Simulation summary

compound, space group, functional, atomic volume [A^3/atom]
YMgNi17, R3m, r2SCAN, 12.0